DFT-r2SCAN gives a neutral Rh-on-Ag antisite (RhAg) in Ba₈RhPtAg₂ in P2/m, #10 (supercell size: 24 atoms, reference: pure elements) an E_f of -0.05 eV.
SevenNet-0 (machine-learned potential) gives a neutral Cu vacancy (VCu) in Ag₇Cu in I4/mmm, #139 (32-atom supercell, Ag-rich conditions) an E_f of 0.64 eV.
DFT-r2SCAN predicts that a neutral O vacancy (VO) (4-fold site) in BaSrAl₄O₈ in P3̄1m, #162 (supercell size: 42 atoms, reference: pure elements) has an E_f of 6.68 eV.
DFT-HSE06 predicts that a neutral Se vacancy (VSe) in YInSe₃ in R3c, #161 (supercell size: 30 atoms, reference: pure elements) has an E_f of 2.19 eV.
PET-MAD-S 1.6+D3(BJ) (machine-learned potential) gives a neutral Ga interstitial (Gaᵢ) in chalcopyrite CuGaTe₂ (supercell size: 32 atoms, reference: pure elements) an E_f of 1.47 eV.
optB88-vdW predicts that a neutral Al vacancy (VAl) in Ba₂AlTe₄ in P2₁/m, #11 (supercell size: 28 atoms, reference: pure elements) (remark: doubtful: it includes the strain energy of another functional's geometry) has an E_f of 3.37 eV.
DFT-PBEsol gives a neutral Ru-on-Rh antisite (RuRh) (site 2 of 2) in Ru₂Rh₃CoAl₆ in I4/mmm, #139 (supercell size: 24 atoms, reference: pure elements) an E_f of 0.86 eV.
revTPSS predicts that a neutral Si vacancy (VSi) in YbRu₂Si₂ in I4/mmm, #139 (supercell size: 25 atoms, reference: pure elements) (remark: doubtful: it includes the strain energy of another functional's geometry) has an E_f of 4.84 eV.